Simulation summary

O interstitial (O_i) near the interface, m-HfO$_{2}$(001) on a-SiO$_{2}$, 0.3 Å into the monoclinic HfO2 from interface 2, bonded to 2 O at charge +2, bonded to 2 Hf + 1 Si at charge -2 by TASK (remark: one site in one model; the same calculation in HSE06 missed its lab check) => Fermi level above the monoclinic HfO$_{2}$ VBM at which charge states 0 and -2 have equal formation energy 1.81 eV